Simulation summary

Compound & Symmetry & Case & Theory & Defect's formation energy in mid-gap, under the growth that favours it [eV] \\
\hline
Cd4ZnTe5 & R3m & P on Te's site & the study of a defect (r2SCAN+rVV10, against HSE06's band edges, with one trapped carrier's self-interaction removed) & 0.66 \\